First-principles data

monoclinic Mg₄TaPN₆ (No. 8) by r²SCAN -> hole conductivity effective mass (directional harmonic mean) 1.675 mₑ